Relaxed structures from a DFT study of Ca on B's site at the coherent twin boundary on (111) in BAs (F-43m); a rotation twin

They can include metastable forms, forms that only their symmetry keeps from distorting, and reference structures, such as a clean host or a free molecule. Many lattices were held, and may come from another functional. Learned potentials proposed many of the starting structures, and made any amorphous part.

A periodic cell with the fault and a point defect at one site (144 As, 143 B and 1 Ca atoms, charge -1), relaxed in r2SCAN:
288
Lattice="10.1538 -5.8623 0 0 11.7246 0 0 0 33.2042" pbc="T T T"
As 1.689 8.74 1.931
As 10.14 -5.848 2.041
As 8.427 -2.919 1.992
As 3.387 0.008 2.039
As 6.758 -0.001 2.044
As 10.143 -0.017 2.035
As 1.69 2.931 2.044
As 5.08 2.929 2.02
As 8.455 2.92 2.039
As 3.387 5.845 2.038
As 6.765 5.856 2.045
As 5.072 8.784 2.039
B 1.69 10.717 2.618
B 10.099 -3.859 2.683
B 5.068 -0.985 2.738
B 8.444 -0.98 2.732
B 10.139 1.929 2.715
B 3.409 1.971 2.728
B 6.762 1.954 2.736
B 1.688 4.882 2.738
B 5.08 4.871 2.736
B 8.461 4.879 2.73
B 3.394 7.791 2.719
B 6.762 7.812 2.732
As 1.723 9.748 4.426
As 9.973 -3.702 4.714
As 5.079 -0.965 4.819
As 8.414 -0.952 4.822
As 10.095 1.857 4.82
As 3.414 1.962 4.794
As 6.776 1.959 4.82
As 1.696 4.876 4.821
As 5.09 4.86 4.821
As 8.466 4.897 4.807
As 3.449 7.726 4.831
As 6.736 7.801 4.818
Ca 1.385 0.287 5.449
B 8.435 -4.838 5.485
B 6.755 -1.967 5.506
B 10.106 -1.86 5.51
B 5.094 1.005 5.496
B 8.406 0.952 5.513
B 10.1 3.809 5.503
B 3.398 3.893 5.503
B 6.778 3.903 5.509
B 1.699 6.815 5.514
B 5.109 6.776 5.515
B 3.459 9.702 5.526
As 8.485 -4.859 7.583
As 3.387 -1.926 7.6
As 6.772 -1.938 7.586
As 5.081 0.994 7.588
As 8.46 0.99 7.585
As 0.005 3.934 7.594
As 3.393 3.924 7.592
As 6.779 3.926 7.586
As 1.702 6.841 7.588
As 5.094 6.847 7.586
As 0.022 9.791 7.591
As 1.743 1.084 7.836
B 5.084 -2.917 8.28
B 8.469 -2.909 8.284
B 0.028 0.04 8.337
B 6.771 0.02 8.286
B 10.153 0.019 8.286
B 5.086 2.947 8.286
B 8.47 2.95 8.277
B 3.404 5.874 8.283
B 6.791 5.882 8.282
B 1.705 8.799 8.281
B 3.411 0.027 8.361
B 1.704 3.017 8.376
As 10.15 -5.855 10.416
As 5.088 -2.919 10.379
As 8.473 -2.916 10.383
As 3.417 0.005 10.431
As 6.778 0.014 10.382
As 5.083 2.945 10.385
As 8.469 2.946 10.378
As 1.7 2.987 10.441
As 0.005 5.883 10.383
As 3.397 5.88 10.381
As 6.781 5.877 10.379
As 1.702 8.811 10.381
B 8.464 -4.869 11.093
B 3.398 -1.95 11.097
B 6.779 -1.941 11.077
B 10.151 -1.924 11.105
B 1.703 0.998 11.093
B 5.098 0.994 11.102
B 8.468 0.994 11.077
B 3.403 3.936 11.105
B 6.776 3.922 11.076
B 1.701 6.856 11.076
B 5.088 6.854 11.076
B 0.006 9.778 11.09
As 6.776 -1.941 13.147
As 8.468 0.992 13.148
As 6.778 3.922 13.146
As 1.701 6.852 13.146
As 5.086 6.853 13.147
As 8.465 -4.869 13.154
As 3.393 -1.949 13.157
As 10.152 -1.934 13.162
As 1.7 0.992 13.155
As 5.092 0.995 13.16
As 3.401 3.928 13.162
As 0.008 9.778 13.153
B 6.774 -3.893 13.842
B 1.7 -0.966 13.84
B 5.085 -0.965 13.84
B 8.463 -0.96 13.846
B 0.005 1.969 13.843
B 3.395 1.969 13.844
B 6.781 1.97 13.845
B 1.699 4.9 13.841
B 5.09 4.901 13.846
B 8.469 4.898 13.838
B 0.008 7.826 13.842
B 3.393 7.824 13.843
As 6.774 -3.896 15.91
As 1.698 -0.968 15.908
As 5.083 -0.967 15.909
As 8.464 -0.964 15.912
As 0.005 1.965 15.91
As 3.392 1.965 15.91
As 6.778 1.967 15.911
As 1.698 4.897 15.909
As 5.087 4.898 15.912
As 8.468 4.896 15.907
As 0.006 7.825 15.909
As 3.391 7.824 15.91
B 5.081 -2.922 16.6
B 8.466 -2.92 16.599
B 0.005 0.01 16.597
B 3.39 0.01 16.598
B 6.773 0.011 16.601
B 1.698 2.942 16.598
B 5.084 2.942 16.599
B 8.469 2.942 16.6
B 0.005 5.872 16.6
B 3.391 5.871 16.601
B 6.777 5.874 16.6
B 1.698 8.802 16.598
As 5.08 -2.924 18.667
As 8.465 -2.924 18.667
As 0.004 0.007 18.666
As 3.389 0.007 18.666
As 6.772 0.008 18.668
As 1.696 2.939 18.666
As 5.081 2.939 18.667
As 8.467 2.939 18.667
As 0.004 5.869 18.667
As 3.389 5.869 18.668
As 6.774 5.87 18.667
As 1.696 8.8 18.666
B 8.465 -4.878 19.356
B 3.388 -1.948 19.356
B 6.772 -1.947 19.356
B 1.696 0.984 19.355
B 5.08 0.984 19.356
B 8.465 0.984 19.356
B 0.003 3.914 19.356
B 3.388 3.914 19.356
B 6.773 3.915 19.356
B 1.696 6.846 19.356
B 5.081 6.846 19.356
B 0.004 9.777 19.356
As 8.463 -4.881 21.423
As 3.386 -1.95 21.424
As 6.771 -1.95 21.424
As 1.694 0.981 21.423
As 5.079 0.981 21.424
As 8.464 0.981 21.424
As 0.002 3.912 21.424
As 3.386 3.912 21.424
As 6.771 3.912 21.424
As 1.694 6.844 21.424
As 5.079 6.844 21.424
As 0.002 9.775 21.424
B 6.771 -3.905 22.112
B 1.694 -0.973 22.112
B 5.078 -0.973 22.112
B 8.463 -0.974 22.112
B 0.001 1.957 22.112
B 3.386 1.957 22.112
B 6.771 1.958 22.112
B 1.694 4.889 22.112
B 5.078 4.889 22.112
B 8.463 4.889 22.112
B 0.002 7.82 22.113
B 3.386 7.82 22.113
As 6.769 -3.906 24.179
As 1.692 -0.976 24.179
As 5.077 -0.975 24.179
As 8.462 -0.976 24.179
As 0 1.955 24.178
As 3.385 1.955 24.178
As 6.769 1.956 24.179
As 1.692 4.886 24.179
As 5.077 4.887 24.179
As 8.461 4.887 24.179
As 0 7.818 24.179
As 3.384 7.818 24.179
B 5.076 -2.93 24.868
B 8.461 -2.93 24.87
B 0 0.001 24.868
B 3.383 0.001 24.868
B 6.769 0.001 24.868
B 1.692 2.93 24.867
B 5.076 2.932 24.869
B 8.461 2.932 24.868
B -0.001 5.863 24.868
B 3.384 5.863 24.868
B 6.768 5.864 24.868
B 1.692 8.795 24.87
As 8.459 -2.933 26.96
As 3.381 -0.001 26.957
As 6.767 -0.001 26.957
As 10.151 -0.003 26.958
As 1.69 2.926 26.955
As 5.074 2.929 26.96
As 8.459 2.93 26.958
As 3.382 5.859 26.958
As 6.766 5.861 26.958
As 10.151 5.86 26.958
As 1.69 8.791 26.961
As 5.074 8.792 26.957
B 5.073 -0.977 27.646
B 1.69 4.877 27.644
B 8.458 4.884 27.648
B 10.151 -3.912 27.653
B 8.459 -0.979 27.652
B 3.382 1.951 27.653
B 6.767 1.952 27.653
B 10.15 1.951 27.652
B 5.075 4.883 27.653
B 3.383 7.813 27.651
B 6.766 7.814 27.652
B 1.689 10.746 27.653
As 10.149 -3.914 29.72
As 5.071 -0.978 29.708
As 8.456 -0.981 29.718
As 3.381 1.949 29.72
As 10.149 1.947 29.718
As 6.766 1.951 29.719
As 1.688 4.87 29.705
As 5.074 4.881 29.719
As 8.456 4.883 29.712
As 3.381 7.809 29.717
As 6.764 7.814 29.718
As 1.688 10.744 29.72
B 6.757 -1.953 30.396
B 10.149 -1.96 30.404
B 1.688 0.973 30.412
B 5.074 0.973 30.405
B 8.457 0.972 30.409
B 3.381 3.902 30.405
B 6.769 3.907 30.403
B 10.145 3.906 30.402
B 1.688 6.816 30.386
B 5.074 6.834 30.409
B 8.455 6.834 30.405
B 3.384 9.767 30.4
As 1.687 6.805 32.444
As 6.75 -1.952 32.461
As 10.144 -1.964 32.474
As 1.689 0.973 32.486
As 5.073 0.973 32.476
As 8.456 0.97 32.481
As 3.382 3.898 32.476
As 6.769 3.905 32.472
As 10.147 3.899 32.468
As 5.072 6.832 32.482
As 8.452 6.836 32.476
As 3.379 9.76 32.466
B 8.431 -2.924 33.138
B 1.686 8.747 33.085
B 3.383 -0.008 33.169
B 6.76 -0.004 33.17
B 10.147 -0.015 33.162
B 1.687 2.929 33.174
B 5.084 2.93 33.157
B 8.457 2.926 33.167
B 3.381 5.848 33.164
B 6.765 5.855 33.172
B 10.147 5.859 33.169
B 5.069 8.789 33.166

A periodic cell with the fault and a point defect at one site (144 As, 143 B and 1 Ca atoms, charge -1), relaxed in r2SCAN:
288
Lattice="10.1538 -5.8623 0 0 11.7246 0 0 0 33.2042" pbc="T T T"
As 5.137 2.946 1.946
As 1.71 8.733 1.946
As 8.496 -2.951 2.04
As 5.098 -2.944 2.035
As 0.01 -0.007 2.026
As 3.394 -0.006 2.023
As 6.79 -0.012 2.035
As 1.703 2.925 2.026
As 8.485 2.922 2.029
As 0.012 5.843 2.035
As 3.404 5.846 2.029
As 6.791 5.861 2.035
B 3.456 1.999 2.596
B 1.688 10.663 2.596
B 6.796 -3.91 2.733
B 5.086 -0.983 2.709
B 8.476 -1 2.733
B 6.795 1.947 2.711
B 1.709 4.876 2.729
B 5.103 4.884 2.72
B 8.477 4.875 2.729
B 0.014 7.794 2.719
B 3.403 7.797 2.711
B 0.024 1.94 2.765
As 3.727 2.284 4.564
As 1.577 10.286 4.564
As 6.808 -3.899 4.816
As 5.074 -0.977 4.781
As 8.472 -1.016 4.816
As 6.841 1.948 4.799
As 10.125 1.877 4.816
As 1.688 4.881 4.812
As 5.129 4.948 4.816
As 8.462 4.89 4.812
As 3.425 7.756 4.799
As 0.142 1.871 4.852
B 5.152 1.045 5.446
B 3.362 9.67 5.446
B 8.516 -4.867 5.498
B 6.77 -1.955 5.5
B 8.473 0.912 5.495
B 10.068 3.798 5.498
B 0.01 3.851 5.498
B 6.781 3.91 5.499
B 3.437 4.037 5.498
B 1.696 6.828 5.499
B 5.138 6.86 5.495
Ca 2.588 0.459 5.795
As 6.743 -1.94 7.577
As 10.129 -1.938 7.589
As 5.037 1.015 7.58
As 8.434 0.984 7.572
As 3.357 3.922 7.587
As 6.753 3.927 7.58
As 10.127 3.923 7.587
As 1.667 6.842 7.58
As 5.057 6.858 7.572
As 8.434 6.851 7.589
As 3.331 9.784 7.58
As 1.523 1.074 7.934
B 5.046 -2.908 8.267
B 8.437 -2.918 8.285
B 6.732 0.014 8.267
B 10.118 0.011 8.278
B 8.438 2.939 8.276
B 5.054 2.962 8.281
B 3.366 5.877 8.276
B 6.741 5.886 8.279
B 1.653 8.796 8.281
B 3.309 0.043 8.368
B 1.648 3.02 8.399
B 10.054 5.855 8.4
As 5.05 -2.914 10.371
As 8.44 -2.919 10.385
As 3.367 0.01 10.428
As 6.74 0.014 10.371
As 10.125 0.018 10.378
As 5.048 2.948 10.382
As 8.432 2.94 10.378
As 3.362 5.883 10.378
As 6.739 5.877 10.379
As 1.663 8.809 10.382
As 1.668 2.994 10.46
As 10.086 5.851 10.46
B 6.745 -1.941 11.071
B 10.115 -1.923 11.111
B 1.655 0.998 11.103
B 5.059 0.994 11.091
B 8.432 0.989 11.073
B 3.373 3.941 11.111
B 6.742 3.922 11.075
B 10.119 3.9 11.111
B 1.666 6.855 11.075
B 5.051 6.857 11.073
B 8.414 6.856 11.111
B 3.36 9.776 11.091
As 6.745 -1.94 13.144
As 8.437 0.988 13.146
As 6.748 3.922 13.146
As 1.67 6.851 13.146
As 5.055 6.855 13.146
As 10.121 -1.934 13.166
As 1.667 0.991 13.163
As 5.059 0.994 13.154
As 3.375 3.929 13.166
As 10.13 3.906 13.166
As 8.428 6.858 13.166
As 3.361 9.777 13.154
B 6.741 -3.891 13.848
B 10.127 -3.893 13.848
B 5.055 -0.965 13.837
B 8.432 -0.961 13.848
B 3.365 1.969 13.844
B 6.75 1.969 13.841
B 10.131 1.957 13.848
B 1.671 4.899 13.843
B 5.063 4.903 13.848
B 8.439 4.896 13.843
B 3.363 7.825 13.841
B 1.67 10.756 13.844
As 6.749 -3.895 15.913
As 10.136 -3.897 15.913
As 5.06 -0.967 15.907
As 8.44 -0.965 15.913
As 3.37 1.965 15.91
As 6.754 1.965 15.909
As 10.137 1.958 15.913
As 1.676 4.896 15.911
As 5.065 4.899 15.913
As 8.444 4.894 15.911
As 3.368 7.824 15.909
As 1.676 10.755 15.91
B 10.138 -5.854 16.598
B 5.059 -2.921 16.6
B 8.444 -2.92 16.6
B 3.37 0.009 16.598
B 6.751 0.011 16.6
B 10.137 0.007 16.602
B 1.677 2.941 16.598
B 5.063 2.942 16.599
B 8.447 2.939 16.6
B 3.37 5.871 16.6
B 6.755 5.874 16.602
B 1.676 8.8 16.599
As 10.144 -5.856 18.666
As 5.065 -2.924 18.667
As 8.451 -2.924 18.667
As 3.375 0.006 18.665
As 6.758 0.007 18.667
As 10.143 0.005 18.668
As 1.683 2.937 18.666
As 5.068 2.938 18.666
As 8.452 2.937 18.667
As 3.375 5.868 18.667
As 6.76 5.87 18.668
As 1.682 8.798 18.666
B 8.453 -4.879 19.355
B 3.375 -1.949 19.355
B 6.759 -1.948 19.355
B 10.145 -1.95 19.355
B 1.684 0.982 19.354
B 5.067 0.983 19.355
B 8.452 0.982 19.355
B 3.376 3.914 19.355
B 6.761 3.914 19.355
B 10.145 3.913 19.355
B 1.683 6.844 19.355
B 5.068 6.845 19.355
As 8.458 -4.882 21.422
As 3.38 -1.952 21.422
As 6.765 -1.951 21.422
As 10.15 -1.952 21.422
As 1.688 0.979 21.422
As 5.073 0.98 21.422
As 8.457 0.979 21.422
As 3.381 3.91 21.422
As 6.765 3.911 21.422
As 10.15 3.911 21.422
As 1.688 6.841 21.422
As 5.073 6.842 21.423
B 6.766 -3.906 22.11
B 10.151 -3.907 22.11
B 1.689 -0.976 22.11
B 5.073 -0.975 22.11
B 8.458 -0.976 22.11
B 3.382 1.955 22.11
B 6.766 1.956 22.11
B 10.151 1.956 22.11
B 1.689 4.886 22.11
B 5.074 4.887 22.11
B 8.459 4.887 22.11
B 3.381 7.818 22.11
As 6.771 -3.909 24.176
As 1.695 -0.978 24.176
As 5.078 -0.978 24.176
As 8.463 -0.979 24.176
As 0.002 1.953 24.175
As 3.387 1.952 24.176
As 6.771 1.953 24.176
As 1.694 4.883 24.176
As 5.079 4.884 24.176
As 8.464 4.884 24.176
As 0.002 7.815 24.176
As 3.386 7.815 24.176
B 5.079 -2.933 24.865
B 8.464 -2.933 24.866
B 0.004 -0.001 24.863
B 3.387 -0.002 24.866
B 6.772 -0.002 24.865
B 1.695 2.928 24.864
B 5.079 2.929 24.866
B 8.464 2.929 24.864
B 0.002 5.86 24.865
B 3.387 5.86 24.864
B 6.772 5.861 24.865
B 1.695 8.792 24.866
As 5.084 -2.936 26.954
As 8.469 -2.936 26.956
As 0.01 -0.004 26.951
As 3.393 -0.005 26.955
As 6.777 -0.005 26.954
As 1.7 2.923 26.951
As 5.085 2.926 26.956
As 8.469 2.927 26.953
As 0.007 5.856 26.953
As 3.392 5.857 26.953
As 6.777 5.859 26.953
As 1.7 8.789 26.956
B 6.777 -3.913 27.648
B 1.702 -0.982 27.649
B 5.087 -0.983 27.646
B 8.469 -0.982 27.648
B 0.009 1.949 27.648
B 3.393 1.948 27.649
B 6.779 1.949 27.647
B 1.7 4.875 27.64
B 5.086 4.881 27.646
B 8.474 4.883 27.64
B 0.007 7.81 27.646
B 3.393 7.81 27.647
As 6.781 -3.915 29.714
As 1.706 -0.985 29.715
As 5.092 -0.986 29.71
As 8.473 -0.985 29.714
As 0.012 1.947 29.714
As 3.398 1.945 29.715
As 6.785 1.948 29.712
As 1.704 4.869 29.7
As 5.092 4.879 29.711
As 8.481 4.882 29.7
As 0.013 7.805 29.711
As 3.397 7.805 29.712
B 8.474 -4.892 30.399
B 3.402 -1.963 30.398
B 6.782 -1.962 30.403
B 1.705 0.969 30.405
B 5.093 0.967 30.398
B 8.475 0.969 30.403
B 0.012 3.9 30.399
B 3.399 3.901 30.395
B 6.797 3.909 30.382
B 1.705 6.814 30.381
B 5.091 6.831 30.403
B 0.013 9.761 30.395
As 6.809 3.912 32.441
As 1.709 6.802 32.441
As 8.479 -4.892 32.47
As 6.788 -1.965 32.476
As 1.707 0.968 32.477
As 5.101 0.969 32.465
As 8.479 0.967 32.475
As 0.015 3.896 32.47
As 3.409 3.897 32.463
As 5.095 6.829 32.475
As 0.022 9.754 32.463
As 3.403 9.754 32.465
B 5.134 2.941 33.102
B 1.712 8.739 33.102
B 5.096 -2.942 33.164
B 8.479 -2.941 33.167
B 3.404 -0.011 33.156
B 6.788 -0.011 33.164
B 1.709 2.927 33.159
B 8.485 2.924 33.156
B 0.016 5.846 33.16
B 3.403 5.846 33.156
B 6.791 5.857 33.161
B 0.012 11.712 33.159

A periodic cell with the fault and a point defect at one site (144 As, 143 B and 1 Ca atoms, charge -1), relaxed in r2SCAN:
288
Lattice="10.1538 -5.8623 0 0 11.7246 0 0 0 33.2042" pbc="T T T"
As 5.076 -2.93 2.053
As 8.462 -2.932 2.053
As 3.384 0 2.057
As 6.769 -0.001 2.056
As 1.692 2.93 2.057
As 5.075 2.93 2.056
As 8.459 2.93 2.052
As 0 5.861 2.053
As 3.384 5.862 2.057
As 6.767 5.861 2.053
As 10.153 5.862 2.056
As 1.692 8.794 2.053
B 6.769 -3.909 2.737
B 1.692 -0.977 2.747
B 5.076 -0.977 2.747
B 8.463 -0.979 2.745
B 0 1.953 2.747
B 3.384 1.954 2.75
B 6.768 1.953 2.747
B 1.693 4.884 2.747
B 5.076 4.884 2.747
B 8.459 4.884 2.745
B -0.001 7.816 2.737
B 3.384 7.818 2.745
As 6.769 -3.909 4.803
As 1.691 -0.977 4.82
As 5.077 -0.977 4.82
As 8.464 -0.979 4.816
As 0 1.952 4.82
As 3.384 1.953 4.824
As 6.768 1.952 4.82
As 1.693 4.884 4.821
As 5.075 4.885 4.821
As 8.458 4.883 4.817
As -0.001 7.816 4.803
As 3.384 7.819 4.817
B 3.384 -1.951 5.512
B 6.77 -1.96 5.499
B 1.693 0.977 5.518
B 5.076 0.977 5.518
B 8.467 0.978 5.499
B 0.003 3.906 5.512
B 3.384 3.907 5.518
B 6.766 3.906 5.512
B 10.152 3.902 5.499
B 1.688 6.843 5.499
B 5.08 6.843 5.499
B 8.455 6.84 5.499
As 3.384 -1.951 7.586
As 6.775 -1.962 7.565
As 1.685 0.973 7.594
As 5.083 0.973 7.594
As 8.47 0.974 7.566
As 0.003 3.906 7.586
As 3.384 3.915 7.594
As 6.766 3.906 7.586
As 10.147 3.901 7.565
As 1.689 6.848 7.565
As 5.079 6.848 7.566
As 8.452 6.837 7.565
B 6.795 -0.015 8.246
B 10.128 5.847 8.246
B 3.384 5.892 8.246
B 5.081 -2.926 8.269
B 8.464 -2.938 8.269
B 3.385 0.003 8.289
B 1.695 2.929 8.289
B 5.074 2.929 8.289
B 8.459 2.925 8.269
B 0.007 5.863 8.269
B 6.762 5.863 8.269
B 1.688 8.798 8.269
As 6.813 -0.025 10.327
As 10.111 5.837 10.327
As 3.385 5.912 10.327
As 5.085 -2.927 10.365
As 8.461 -2.941 10.365
As 3.385 -0.018 10.396
As 1.676 2.94 10.396
As 5.092 2.94 10.396
As 8.461 2.921 10.365
As 0.009 5.867 10.365
As 6.761 5.867 10.365
As 1.684 8.798 10.366
B 6.781 -1.967 11.065
B 10.141 -1.947 11.074
B 1.593 0.919 11.06
B 5.176 0.919 11.06
B 8.478 0.972 11.065
B 6.781 3.915 11.074
B 10.141 3.896 11.065
B 3.384 4.022 11.06
B 8.445 6.834 11.065
B 1.688 6.856 11.065
B 5.081 6.856 11.065
B 3.384 9.756 11.074
Ca 3.384 1.953 12.751
As 3.385 -1.951 13.145
As 6.82 -2.017 13.144
As 1.271 0.734 13.114
As 5.498 0.734 13.114
As 8.541 0.965 13.144
As 10.104 3.846 13.144
As 0.003 3.907 13.146
As 6.767 3.907 13.145
As 3.385 4.393 13.114
As 8.382 6.827 13.144
As 1.663 6.914 13.144
As 5.106 6.914 13.144
B 6.769 -3.909 13.831
B 10.014 -3.914 13.843
B 5.151 -1.095 13.843
B 8.471 -0.983 13.827
B 6.909 1.949 13.843
B 8.452 4.879 13.827
B 1.628 5.008 13.843
B 5.142 5.008 13.843
B 0 7.816 13.831
B 3.385 7.828 13.827
B 1.618 10.629 13.844
As 3.385 1.954 15.744
As 6.77 -3.909 15.905
As 10.147 -3.907 15.906
As 5.08 -0.985 15.905
As 8.467 -0.98 15.903
As 6.777 1.956 15.905
As 1.687 4.891 15.906
As 5.083 4.891 15.906
As 8.457 4.882 15.903
As 0.001 7.816 15.905
As 3.385 7.823 15.903
As 1.691 10.74 15.906
B 5.08 -2.932 16.599
B 8.46 -2.933 16.599
B 3.385 0.033 16.558
B 6.774 -0.003 16.585
B 1.722 2.914 16.558
B 5.048 2.914 16.558
B 8.464 2.929 16.599
B 0.001 5.865 16.599
B 3.385 5.868 16.585
B 6.769 5.864 16.599
B 10.149 5.859 16.585
B 1.69 8.793 16.599
As 3.385 -0.001 18.635
As 1.692 2.932 18.635
As 5.078 2.932 18.635
As 8.461 -2.93 18.667
As 0.001 0 18.658
As 6.769 0 18.658
As 10.152 0 18.667
As 8.463 2.933 18.667
As 3.385 5.862 18.658
As 6.772 5.862 18.667
As 1.694 8.792 18.667
As 5.076 8.792 18.667
B 1.697 0.979 19.338
B 5.073 0.979 19.338
B 3.385 3.904 19.338
B 8.463 -4.885 19.355
B 6.769 -1.953 19.355
B 3.385 -1.949 19.352
B 8.461 0.977 19.355
B 0.004 3.906 19.352
B 6.765 3.906 19.352
B 1.693 6.838 19.355
B 5.077 6.838 19.355
B 0.001 9.771 19.355
As 8.463 -4.885 21.424
As 3.385 -1.953 21.422
As 6.769 -1.953 21.424
As 1.694 0.978 21.413
As 5.076 0.978 21.413
As 8.46 0.977 21.424
As 0.001 3.908 21.422
As 3.385 3.906 21.413
As 6.769 3.908 21.422
As 1.693 6.838 21.424
As 5.076 6.838 21.424
As 0.001 9.772 21.424
B 6.769 -3.908 22.115
B 1.693 -0.975 22.113
B 5.076 -0.975 22.113
B 8.462 -0.977 22.116
B 0.002 1.954 22.112
B 3.385 1.954 22.109
B 6.767 1.954 22.113
B 1.694 4.883 22.112
B 5.075 4.883 22.113
B 8.461 4.885 22.116
B 0 7.816 22.114
B 3.385 7.817 22.116
As 6.769 -3.908 24.184
As 1.693 -0.976 24.183
As 5.077 -0.976 24.183
As 8.462 -0.977 24.185
As 0.001 1.954 24.182
As 3.385 1.954 24.181
As 6.768 1.954 24.183
As 1.694 4.885 24.183
As 5.076 4.885 24.183
As 8.462 4.886 24.184
As 0 7.817 24.184
As 3.385 7.816 24.184
B 5.077 -2.93 24.876
B 8.462 -2.931 24.876
B 0 0 24.877
B 3.384 0.001 24.876
B 6.769 0 24.877
B 1.693 2.931 24.876
B 5.076 2.931 24.876
B 8.461 2.931 24.876
B 0.001 5.862 24.876
B 3.385 5.862 24.877
B 6.768 5.862 24.876
B 1.692 8.794 24.876
As 5.077 -2.931 26.969
As 8.462 -2.931 26.969
As 0 0 26.97
As 3.385 0 26.969
As 6.769 0 26.97
As 1.693 2.931 26.969
As 5.077 2.931 26.969
As 8.461 2.931 26.969
As 0 5.862 26.969
As 3.385 5.862 26.97
As 6.769 5.862 26.969
As 1.692 8.794 26.969
B 6.769 -3.908 27.666
B 1.693 -0.977 27.666
B 5.077 -0.977 27.667
B 8.462 -0.977 27.666
B 0.001 1.954 27.666
B 3.385 1.954 27.667
B 6.769 1.954 27.666
B 1.692 4.885 27.667
B 5.077 4.885 27.666
B 8.462 4.885 27.666
B 0 7.816 27.666
B 3.385 7.816 27.666
As 6.769 -3.909 29.734
As 1.692 -0.977 29.734
As 5.077 -0.977 29.734
As 8.461 -0.978 29.734
As 0 1.954 29.734
As 3.384 1.954 29.734
As 6.769 1.954 29.734
As 1.692 4.885 29.734
As 5.076 4.885 29.734
As 8.461 4.885 29.734
As 0 7.816 29.734
As 3.384 7.817 29.734
B 8.461 -4.886 30.425
B 3.384 -1.954 30.425
B 6.769 -1.954 30.425
B 1.692 0.977 30.426
B 5.077 0.977 30.426
B 8.461 0.977 30.425
B 0 3.908 30.425
B 3.384 3.908 30.426
B 6.769 3.908 30.424
B 1.692 6.839 30.425
B 5.076 6.839 30.425
B 0 9.771 30.425
As 3.384 -1.954 32.495
As 6.769 -1.955 32.496
As 1.692 0.977 32.497
As 5.076 0.977 32.497
As 8.461 0.976 32.496
As 0 3.907 32.495
As 3.384 3.908 32.497
As 6.768 3.907 32.495
As 10.153 3.908 32.496
As 1.692 6.839 32.496
As 5.076 6.839 32.496
As 8.461 6.838 32.496
B 5.076 -2.93 33.186
B 8.463 -2.932 33.186
B -0.001 0 33.188
B 3.384 0 33.188
B 6.769 0 33.188
B 1.692 2.931 33.188
B 5.076 2.931 33.188
B 8.46 2.931 33.186
B 0 5.861 33.186
B 3.384 5.862 33.188
B 6.768 5.861 33.186
B 1.692 8.794 33.186
